HSE06+D3(BJ) gives Sn2TaS3Te2Se (Cm, no. 8) (remark: doubtful: it includes the strain energy of another functional's geometry) an energy relative to the composition-weighted average of TaSn2S3Se3 and TaSn2S3Te3 in their Cm forms of -8.545 meV per atom.